Q: What does LDA give for rhombohedral Hg2PBr (R-3m)?
A: The density of states within about 0.2 eV of the Fermi energy is 0.347 states/eV per atom and the mean Fermi velocity ⟨vF⟩ is 6.082 10⁵ m/s.

Q: What does LDA give for cubic InLu3N (Pm-3m) (on the lattice of Pr3InN)?
A: The density of states within about 0.2 eV of the Fermi energy is 0.421 states/eV per atom.

Q: What does r²SCAN give for cubic Co6WTa (Fm-3m) (remark: doubtful: the average over energy may be far from the value at the Fermi level itself, and can even change the other way)?
A: The density of states within about 0.2 eV of the Fermi energy is 0.855 states/eV per atom.

Task: estimate the GGA-PBE result for monoclinic NiTiZr2Si4 (Pm) (-2% biaxial strain in the (010) plane).
Answer: density of states within about 0.2 eV of the Fermi energy 0.526 states/eV per atom

Task: estimate the GGA-PBEsol result for tetragonal SnMnCu2Te4 (I-42m).
Answer: density of states within about 0.2 eV of the Fermi energy 0.283 states/eV per atom, near-EF spin polarization 0.02 % and largest on-site spin moment 3.813 Bohr magnetons

Task: estimate the WC result for tetragonal AgAuMg6 (P4/mmm).
Answer: density of states within about 0.2 eV of the Fermi energy 0.341 states/eV per atom

Q: What does GGA-PBEsol give for tetragonal Fe2LaP2 (I4/mmm) (at 2.5 GPa)?
A: The density of states within about 0.2 eV of the Fermi energy is 0.683 states/eV per atom.

Q: What does revPBE give for hexagonal CuRh (P-6m2)?
A: The density of states within about 0.2 eV of the Fermi energy is 1.300 states/eV per atom, the mean Fermi velocity ⟨vF⟩ is 2.853 10⁵ m/s, the near-EF spin polarization is -16.01 % and the largest on-site spin moment is 0.258 Bohr magnetons.